Calculated properties

C at the asymmetric 35.4° grain boundary (1 -4 1)/(-11 -4 5) (Σ27) in bcc Mo, lowest arrangement found, 3.17 solute atoms per nm²
functional: r²SCAN + Landauer transport
remark: this method missed its lab check on pure metals' clean boundaries; the solute changed the boundary's structure
segregation-induced change in GB specific resistance: 0.112 fΩ m²
specific resistance: 1.06 fΩ m²
R̄ (incident from (1 -4 1) grain): 56.6 %
R̄ (incident from (-11 -4 5) grain): 56.0 %
area-normalized Landauer conductance: 0.5328 ×10¹⁵ S/m²